| Crystal | System | Theory | Remark | Intrinsic-atomic-orbital (IAO) charge of Ga (ground state) [e] |
|---|---|---|---|---|
| fully strained Al₀.₂₅Ga₀.₇₅N on (0001) GaN | Ga atom (bonded to 3 N at 1.93 to 1.94 Å; 2.0 Å from the defect's centre; 4.2 Å into the GaN from the interface at the N face (000-1) of GaN) at an N vacancy (charge +1; 3.6 Å into the GaN from the interface at the N face (000-1) of GaN) in a stack | HSE06 hybrid DFT | one small model of the interface; the alloy is an ordered stand-in | 0.69 |
| amorphous HfO₂/amorphous InGa₃Zn₂O₈ heterostructure | Ga atom (bonded to 4 O at 1.84 to 1.90 Å; 2.0 Å from the defect's centre; 1.8 Å into the amorphous InGa3Zn2O8 from the interface) at C on O's site with added H (charge +7; 2.9 Å into the amorphous InGa3Zn2O8 from the interface) in a stack | HSE06 hybrid DFT | one small model of the interface; includes a wider rearrangement of the stack; an unsure alignment; atoms move off their sites | 1.11 |